DFT results

Sr3CeC3O13P (No. 160) by hybrid DFT (HSE06) → theoretical band gap 4.75 eV
BaScIn2 (P4/mmm) by DFT (r2SCAN) → theoretical band gap 0.00 eV